Simulation summary

As4Se3 (space group R-3m, rhombohedral), n-type carriers by r2SCAN + spin-orbit coupling (remark: The undoped crystal's own electrons and holes change the coefficient by 10 μV/K or more up to 10¹⁹ per cm³ at 300 K, up to 10²⁰ at 600 K and up to 10²⁰ at 900 K, and the second set's often at heavier doping and lower temperature too. Those values hang on the gap, and on giving electrons and holes the same relaxation time. r2SCAN usually makes a gap too narrow. HSE06 gives these bands a gap of 0.14 eV) => S at carrier concentration 1e+18 cm⁻³ and T = 900 K -49 uV/K, S at carrier concentration 1e+19 cm⁻³ and T = 900 K -60 uV/K, S at carrier concentration 1e+20 cm⁻³ and T = 900 K -142 uV/K, S at carrier concentration 1e+21 cm⁻³ and T = 900 K -107 uV/K
Sr2YNbO6 (space group C2/m, monoclinic) by r2SCAN meta-GGA (remark: has imaginary modes; without LO-TO splitting) => highest Γ-point phonon frequency 792 1/cm
RbPrTe4 (space group P4/nbm, tetragonal) by r2SCAN+rVV10 (remark: 4f levels left out) => energy above hull (E_hull) 1 meV per atom, ρ 5.57 g/cm3, formation energy per atom including spin-orbit coupling -1.137 eV per atom
Th(SO4)(OH)2 (space group Pnma, orthorhombic) by r2SCAN meta-GGA => per cent change in a-axis length for a unit-cell volume change of 1 per cent 0.53, percent change in lattice parameter b per 1% change in volume 0.02, percent expansion of the c axis for 1% volume expansion 0.45
ZrS3 (space group Cmcm, orthorhombic) by r2SCAN+rVV10 (remark: has imaginary modes) => frequency of the most unstable phonon mode -20 1/cm, highest lattice vibrational frequency 543 1/cm
Sr2Nb2O7 (space group Cmcm, orthorhombic), n-type carriers by r2SCAN + spin-orbit coupling => S at carrier concentration 1e+18 cm⁻³ and T = 600 K -573 uV/K, S at carrier concentration 1e+19 cm⁻³ and T = 600 K -376 uV/K, S at carrier concentration 1e+20 cm⁻³ and T = 600 K -190 uV/K, S at carrier concentration 1e+21 cm⁻³ and T = 600 K -80 uV/K
Sr6N2Te3 (space group I4/mmm, tetragonal) by r2SCAN+rVV10 => cv at 298 K 0.275 J/(g K)
AlSiSe3 (space group P-31m, trigonal), for T = 300 K by r2SCAN+rVV10 => size of cubic forces relative to harmonic forces in per cent for classical thermal motion 15, percentage contribution of four-phonon processes to the scattering of heat-carrying phonons 4, percentage contribution of tunneling to thermal conductivity 3
Bi6HfO8(PO4)2 (space group C2, monoclinic), n-type carriers by HSE06 + spin-orbit coupling => S at carrier concentration 1e+18 cm⁻³ and T = 600 K -595 uV/K, S at carrier concentration 1e+19 cm⁻³ and T = 600 K -397 uV/K, S at carrier concentration 1e+20 cm⁻³ and T = 600 K -201 uV/K, S at carrier concentration 1e+21 cm⁻³ and T = 600 K -37 uV/K
beta-FeP4, free holes by r2SCAN + spin-orbit coupling (remark: The undoped crystal's own electrons and holes change the coefficient by 10 μV/K or more up to 10¹⁸ per cm³ at 900 K, and the second set's often at heavier doping and lower temperature too. Those values hang on the gap, and on giving electrons and holes the same relaxation time. r2SCAN usually makes a gap too narrow) => S at carrier concentration 1e+18 cm⁻³ and T = 600 K 688 uV/K, S at carrier concentration 1e+19 cm⁻³ and T = 600 K 490 uV/K, S at carrier concentration 1e+20 cm⁻³ and T = 600 K 294 uV/K, S at carrier concentration 1e+21 cm⁻³ and T = 600 K 112 uV/K
YPSe3S (space group P-1, triclinic) by r2SCAN+rVV10 => one-dimensional rms displacement of Y atoms at 0 K 0.046 Å, one-dimensional rms displacement of P atoms at 0 K 0.049 Å, one-dimensional rms displacement of Se atoms at 0 K 0.048 Å, one-dimensional rms displacement of S atoms at 0 K 0.057 Å
BiSiSe3 (space group R-3) by HSE06 + spin-orbit coupling => σ/τ at zero doping and T = 600 K 0.0024 ×10¹⁸ per Ω m s, σ/τ at zero doping and T = 900 K 0.046 ×10¹⁸ per Ω m s
CaAgInF6 (space group P42nm, tetragonal), n-type carriers by HSE06 + spin-orbit coupling => maximum PF/τ at 300 K 3.1 ×10¹⁰ W/(m K² s), maximum PF/τ at 600 K 8.9 ×10¹⁰ W/(m K² s), maximum PF/τ at 900 K 17 ×10¹⁰ W/(m K² s)
K-jarosite (KFe3(SO4)2(OH)6) by r2SCAN+U and HSE06 => electronic contribution to the dielectric constant 3.09, ionic permittivity 4.91, real part of the refractive index 1.76, optical birefringence 0.091, reflectivity below the band gap 0.075, αel 26.1 Å³ per formula unit [experiment: refractive index 1.82 (jarosite, at 589 nm, mineral), size of the birefringence 0.1 (jarosite, at 589 nm)]
Be2GeSiP4 (space group I-4), holes by HSE06 + spin-orbit coupling => maximum PF/τ at 300 K 15 ×10¹⁰ W/(m K² s), maximum PF/τ at 600 K 46 ×10¹⁰ W/(m K² s), maximum PF/τ at 900 K 81 ×10¹⁰ W/(m K² s)
Hf2TiNi4Sb4 (space group I-42m, tetragonal) by HSE06 + spin-orbit coupling => S_undoped(600 K) 25 uV/K, S_undoped(900 K) -10 uV/K